Q: What does r2SCAN+rVV10 give for the reaction O-H* + VCl4 → O-VCl3* + HCl (first ligand exchange) on low-cristobalite SiO$_{2}$(101) with 4.9 single silanol groups per square nanometre (surface cell area 1.63 nm²)?
A: The V-O internuclear distance across the new bond in the optimized product structure is 1.75 Å.